Calculated properties

| formula | system | method | remark | result |
|---|---|---|---|---|
| CH₂CC(ads) → CHCC(ads) + H(ads) on the Ru(10-11) surface | - | rev-vdW-DF2 | this method missed its lab check | activation barrier from the adsorbed reactant 0.49 eV |
| CHOH(ads) → COH(ads) + H(ads) on the Ir(211) surface | - | rev-vdW-DF2 | this method missed its lab check | activation barrier from the adsorbed reactant 0.38 eV |
| surface reaction CH₂NH₂(a) → CHNH₂(a) + H(a) on the Si termination of hexagonal MoSi₂(10-11) | - | rev-vdW-DF2 | this method missed its lab check; the surface itself rearranges | activation barrier from the adsorbed reactant 0.78 eV |
| C₂H₆(ads) → C₂H₅(ads) + H(ads) on the Mo(111) surface | - | optB88-vdW//rev-vdW-DF2 | the same calculation in rev-vdW-DF2 missed its lab check | activation barrier from the adsorbed reactant 0.63 eV; energy of the transition state relative to the gas-phase reactant 0.30 eV |
| the reaction CH2NH* → CH2N* + H* on Si-terminated C49-TiSi2(021) (axes a < c < b) | - | RPBE//rev-vdW-DF2 | the surface itself rearranges | activation barrier from the adsorbed reactant 1.01 eV |
| the reaction Rh(CH2CHCH2)2(CH2CHCH)* → Rh(CH2CHCH2)2* + CH2CHCH* on Rh(211) | - | rev-vdW-DF2 | this method missed its lab check; the saddle is mainly another motion than the bond's breaking | activation barrier from the adsorbed reactant 0.18 eV |
| bond scission of adsorbed CH₂CNCH₂ that gives CH₂NC* and CH₂* on the Si-terminated (111) surface of CoSi₂ | - | optB88-vdW//rev-vdW-DF2 | the same calculation in rev-vdW-DF2 missed its lab check | activation barrier from the adsorbed reactant 0.63 eV |
| the reaction CO* → C* + O* on Al/Ni-terminated NiAl(110) | - | r²SCAN+rVV10//rev-vdW-DF2 | the same calculation in rev-vdW-DF2 missed its lab check | activation barrier from the adsorbed reactant 1.58 eV; energy of the transition state relative to the gas-phase reactant 0.11 eV |
| elementary step Al(C₂H₅)Cl* → Al(C₂H₅)* + Cl* at the Al/Sc-terminated (111) surface of Al₃Sc | - | optB88-vdW//rev-vdW-DF2 | the same calculation in rev-vdW-DF2 missed its lab check | activation barrier from the adsorbed reactant 0.20 eV |
| dissociation of adsorbed CH₃F into adsorbed CH₃ and an adsorbed F atom on Si-terminated IrSi(011) (axes b < a < c) | - | RPBE//rev-vdW-DF2 | a structure isn't fully relaxed | activation barrier from the adsorbed reactant 0.53 eV; energy of the transition state relative to the gas-phase reactant 0.62 eV |
| elementary step Ti(NH₃)F₄* → Ti(NH₂)F₄* + H* at the N/Ti-terminated (100) surface of TiN | - | r²SCAN+rVV10//rev-vdW-DF2 | the same calculation in rev-vdW-DF2 missed its lab check | activation barrier from the adsorbed reactant 1.49 eV |
| dissociation of adsorbed NH into adsorbed H and N on Al-terminated Al₃Ti(110) | - | RPBE//rev-vdW-DF2 | - | activation barrier from the adsorbed reactant 1.39 eV |
| reaction Al(N(CH₃)₂)Cl₂* → AlCl₂* + N(CH₃)₂* on Al/Rh-terminated RhAl(110) | - | rev-vdW-DF2 | this method missed its lab check | activation barrier from the adsorbed reactant 0.71 eV; energy of the transition state relative to the gas-phase reactant -1.66 eV |
| reaction Al(C2H5)(Cp)* → Al(Cp)* + C2H5* on Al-terminated θ-CuAl2(001) | - | r²SCAN+rVV10//rev-vdW-DF2 | the same calculation in rev-vdW-DF2 missed its lab check; a bond is so stretched that an adsorbate may be little more than its pieces; the path may not begin at the reactant's pose | activation barrier from the adsorbed reactant 0.30 eV |
| the reaction SiI3CH3* → SiI2CH3* + I* on Si-terminated NbSi2(10-12) | - | rev-vdW-DF2 | this method missed its lab check; an adsorbed state has a lower form, perhaps behind a barrier | activation barrier from the adsorbed reactant 0.20 eV |
| reaction Hf(HI)N* → HfN* + HI* on Hf/N-terminated HfN(100) | - | RPBE//rev-vdW-DF2 | the program warned about an electronic state; freeing the products takes more than this barrier; the saddle is mainly another motion than the bond's breaking; a reactant or product has no intact minimum | activation barrier from the adsorbed reactant 0.22 eV |
| dissociation of surface-bound cyclo[CH(SiI)CHCHCHCH] into cyclo[CH(Si)CHCHCHCH]* and I* on NiSi₂(111) terminated by Si | - | rev-vdW-DF2 | this method missed its lab check | activation barrier from the adsorbed reactant 0.16 eV |
| the reaction SiFN(CH3)2* → N(CH3)2* + SiF* on Ru/Si-terminated CsCl-type RuSi(110) | - | r²SCAN+rVV10//rev-vdW-DF2 | the same calculation in rev-vdW-DF2 missed its lab check | activation barrier from the adsorbed reactant 1.10 eV |
| CCN* dissociation into CN* and C* on the Si-terminated PtSi(011) surface (lattice parameters b < a < c) | - | RPBE//rev-vdW-DF2 | the surface itself rearranges | activation barrier from the adsorbed reactant 2.39 eV |
| reaction CNH* → CN* + H* on Si-terminated ZrSi2(021) (axes c < a < b) | - | rev-vdW-DF2 | this method missed its lab check | activation barrier from the adsorbed reactant 0.75 eV |
| ligand dissociation step CpAl(N(CH₃)₂) → Al(N(CH₃)₂) + Cp on CoAl(110) (Al/Co-terminated, all species adsorbed) | - | rev-vdW-DF2 | this method missed its lab check | activation barrier from the adsorbed reactant 0.41 eV |
| the reaction CH2NH* → CH2* + NH* on Si-terminated Mo5Si3(110) | - | optB88-vdW//rev-vdW-DF2 | the same calculation in rev-vdW-DF2 missed its lab check; a much lower path may exist | activation barrier from the adsorbed reactant 1.70 eV; energy of the transition state relative to the gas-phase reactant -0.53 eV |
| reaction HCl* → Cl* + H* on Ni/Si-terminated NiSi(111) precovered with 3.5 Cl per nm² | A = 1.16 nm² | rev-vdW-DF2 | this method missed its lab check on clean surfaces' barriers | activation barrier from the adsorbed reactant 0.33 eV; energy of the transition state relative to the gas-phase reactant 0.06 eV; energy of the transition state less that on the clean surface, both relative to the gas 0.28 eV |
| CH₃C(ads) → CH₂C(ads) + H(ads) on Al-terminated Al₃Ta(110) | - | rev-vdW-DF2 | this method missed its lab check | activation barrier from the adsorbed reactant 1.18 eV |
| reaction Ta((CH3)3CN)(N(CH3)2)3* → Ta((CH3)3CN)(N(CH3)2)2* + N(CH3)2* on Si-terminated TaSi2(10-12) | - | optB88-vdW//rev-vdW-DF2 | the same calculation in rev-vdW-DF2 missed its lab check | activation barrier from the adsorbed reactant 0.57 eV; energy of the transition state relative to the gas-phase reactant -1.83 eV |
| dissociation of surface-bound cyclo[CH₂CH₂CH₂CH₂CH₂CH₂] into cyclo[CH₂CH₂CH₂CH₂CH₂CH]* and H* on Mo₃Si(110) terminated by Si | - | optB88-vdW//rev-vdW-DF2 | the same calculation in rev-vdW-DF2 missed its lab check; the barrier may be too low, as DFT didn't follow the whole path | activation barrier from the adsorbed reactant 1.31 eV; energy of the transition state relative to the gas-phase reactant 0.68 eV |
| reaction star-C4* → CCC* + C* on Si-terminated tetragonal WSi2(112) | star-C4: three bare carbon atoms around a fourth | RPBE//rev-vdW-DF2 | the surface itself rearranges | activation barrier from the adsorbed reactant 0.69 eV |
| elementary step CH₂CH* → C₂H₂* + H* at the Co/Si-terminated (100) surface of CoSi | - | rev-vdW-DF2 | this method missed its lab check | activation barrier from the adsorbed reactant 1.44 eV |
| reaction H2* → 2 H* on Al-terminated RuAl(100) precovered with 14.9 F per nm² | A = 1.07 nm² | optB88-vdW//rev-vdW-DF2 | the same calculation in rev-vdW-DF2 missed its lab check on clean surfaces' barriers; the surface itself rearranges | activation barrier from the adsorbed reactant 1.68 eV; reverse activation barrier from the separately adsorbed products 2.36 eV; energy of the transition state relative to the gas-phase reactant 1.60 eV; energy of the transition state less that on the clean surface, both relative to the gas 0.74 eV |
| the reaction CH3NH* → CH3N* + H* on Si/Ti-terminated Ti5Si3(0001) | - | RPBE//rev-vdW-DF2 | its magnetic state may differ from rev-vdW-DF2's; the program warned about an electronic state | activation barrier from the adsorbed reactant 0.45 eV |
| CH₂CHO(ads) → CH₂CO(ads) + H(ads) on the Cu(111) surface | - | rev-vdW-DF2 | this method missed its lab check | activation barrier from the adsorbed reactant 1.08 eV |
| reaction Al(iPr-amd)* → Al* + iPr-amd* on Co(0001) | iPr-amd: N,N'-diisopropylacetamidinate | rev-vdW-DF2 | this method missed its lab check; DFT didn't follow the whole path | activation barrier from the adsorbed reactant 1.47 eV |